DFT results

Formula  Case  Method  Remark  Result
bare amorphous HfO2  etch step ClF3(g) → ClF (near the surface, with no covalent bond to it) + F (on 1 Hf) + F (on 1 O) (ClF3 breaking its Cl-F bond), 1.19 nm² cell  r²SCAN+rVV10  not checked against measurements; one patch of a glass that a learned potential made  reaction energy of the same dissociation from separated reactants to the lowest-energy product found (bonding may differ from the equation) -2.99 eV
fluorinated wurtzite ZnO(0001) with 5.6 bridging F per nm²  etch step *ZnF + HF(g) → *ZnF-F + H (on 1 O), where F is shared with Zn and Zn (HF splitting its H-F bond), r(Zn–O) 1.93, 1.93 and 1.94 Å, r(Zn–F) 2.07 Å in the initial state, 1.08 nm² cell  HSE06-D3(BJ)//r²SCAN+rVV10  not checked against measurements; other bonds change too; the polar slab has an unscreened field  energy of the same dissociation from the separated reactants to its lowest product found, which may be bonded otherwise than in the equation -0.82 eV
hydroxylated hexagonal La2O3(0001), with 10.0 OH per nm²  etch step HCl(g) → Cl (on 2 La) + H (on 1 OH) (HCl splitting its H-Cl bond, starting over La and O), periodic slab with a lateral area of 1.20 nm²  RPBE//r²SCAN+rVV10  not checked against measurements; other bonds change too; the surface has many forms, and lower ones may exist; the surface is metastable, as it has a lower form  energy of the same dissociation from the separated reactants to its lowest product found, which may be bonded otherwise than in the equation -1.52 eV